Simulation summary

K2ZnZrS4 (P2/m); vdW-DF3-opt1; formation energy -1.40 eV/atom
Ta2WZrC4 (Cmmm); DFT-PBEsol; formation energy -0.59 eV/atom
Ca3ZnO4 (Pm); DFT-PBEsol; formation energy -2.52 eV/atom
Ag4SrAs2 (R-3m, No. 166); DFT (LDA); formation energy -0.35 eV/atom